Computed values

Compound & Symmetry & Method & Valence-band spin splitting [meV] & Valence-band spin-splitting coefficient α [eV Å] & Spin-orbit split-off energy of the conduction band [eV] & Conduction-band spin splitting [meV] & Linear spin-splitting coefficient of the conduction band [eV Å] \\
\hline
Rb3Ca2SnCl9 & P-3m1 & r2SCAN + SOC & 0.00 & 0.00 & 0.37 & 0.00 & 0.00 \\